Computed values

1. rhombohedral FrGdTe2 [R-3m]: r2SCAN+rVV10 shifted to the HSE06 gap no(589 nm) 2.94, refractive index at 589 nm for light polarized along c 2.74
2. monoclinic RbTlTeSe4 [Cm]: r2SCAN+rVV10 shifted to the HSE06 gap refractive index at 589 nm normal to the bc plane 3.05, index of refraction for b-polarized light (589 nm) 3.74, refractive index at 589 nm for light polarized along c 4.35
3. PbPrO2Cl [P21/m]: r2SCAN shifted to the HSE06 gap refractive index at 589 nm nearly parallel to a* 2.01, principal refractive index at 589 nm (axis inclined 3° to c) 2.07, index of refraction for b-polarized light (589 nm) 2.08
4. monoclinic Sn3GeO5 [P21]: r2SCAN shifted to the HSE06 gap index of refraction for b-polarized light (589 nm) 2.46, principal refractive index at 589 nm (axis inclined 7° to c) 2.49, refractive index at 589 nm nearly parallel to a* 2.53
5. tetragonal Rb4YPu3O12 [I4/mmm]: r2SCAN shifted to the HSE06 gap no(589 nm) 2.34, refractive index at 589 nm for light polarized along c 2.39
6. NaYGeO4 [Pnma]: r2SCAN shifted to the HSE06 gap RI at 589 nm (along a) 1.75, index of refraction for b-polarized light (589 nm) 1.73, refractive index at 589 nm for light polarized along c 1.74
7. monoclinic Ag3OsCl2F6 [C2/m]: r2SCAN shifted to the HSE06 gap refractive index at 589 nm for light polarized along c 2.02, index of refraction for b-polarized light (589 nm) 2.41, refractive index at 589 nm normal to the bc plane 2.77
8. triclinic MgV3(SO4)6 [P1]: r2SCAN+U shifted to the HSE06 gap principal refractive index at 589 nm (9° from a) 1.71, n (λ = 589 nm, E at 37° to b) 1.75, refractive index at 589 nm nearly normal to the ab plane 2.37
9. CsPb(HF2)3 [R-3]: r2SCAN shifted to the HSE06 gap + spin-orbit coupling no(589 nm) 1.55, refractive index at 589 nm for light polarized along c 1.54
10. monoclinic EuGa3(BO3)4 [C2]: r2SCAN shifted to the HSE06 gap principal refractive index at 589 nm (axis inclined 49° to c) 1.76, index of refraction for b-polarized light (589 nm) 1.89, principal refractive index at 589 nm (25° from a) 1.91
11. triclinic C15H14O2 [P-1]: r2SCAN+rVV10 shifted to the HSE06 gap principal refractive index at 589 nm (axis inclined 33° to c) 1.60, principal refractive index at 589 nm (6° from a) 1.84, n (λ = 589 nm, E at 26° to b) 1.98
12. triclinic CaVF6 [P-1]: r2SCAN+U shifted to the HSE06 gap principal refractive index at 589 nm (59° from a) 1.51, n (λ = 589 nm, E at 27° to b) 1.52, principal refractive index at 589 nm (axis inclined 40° to c) 1.53
13. monoclinic NaLuAs2O7 [C2]: r2SCAN shifted to the HSE06 gap principal refractive index at 589 nm (23° from a) 1.71, principal refractive index at 589 nm (axis inclined 35° to c) 1.72, index of refraction for b-polarized light (589 nm) 1.73
14. trigonal BiGaV2O8 [P-3m1]: r2SCAN shifted to the HSE06 gap + spin-orbit coupling no(589 nm) 2.21, refractive index at 589 nm for light polarized along c 2.28
15. orthorhombic Y3ScS6 [Pnnm]: r2SCAN shifted to the HSE06 gap RI at 589 nm (along a) 2.87, index of refraction for b-polarized light (589 nm) 2.91, refractive index at 589 nm for light polarized along c 2.86
16. monoclinic Bi14O16(SeO4)5 [C2]: r2SCAN shifted to the HSE06 gap + spin-orbit coupling refractive index at 589 nm normal to the ab plane 2.25, index of refraction for b-polarized light (589 nm) 2.32, RI at 589 nm (along a) 2.35